PET-MAD-S 1.6 (machine-learned potential) gives BeCu₂SiTeSe₃ in P1 a Voigt–Reuss–Hill shear modulus of 32.63 GPa, an isotropic Young's modulus in the Voigt–Reuss–Hill (VRH) scheme of 83.91 GPa, a polycrystalline Poisson's ratio ν (Hill average) of 0.286, a longitudinal wave velocity of the polycrystalline aggregate of 4.559 km s⁻¹, a polycrystalline shear wave velocity of 2.497 km s⁻¹ and a θ_D from elastic constants of 300.6 K.
GGA-PBEsol gives KHgTlCl6 in P312 a Voigt–Reuss–Hill shear modulus of 4.53 GPa, an isotropic Young's modulus in the Voigt–Reuss–Hill (VRH) scheme of 12.39 GPa, a stiffness matrix element C11 of 31.94 GPa, a stiffness matrix element C12 of 20.86 GPa and a stiffness matrix element C13 of 10.64 GPa.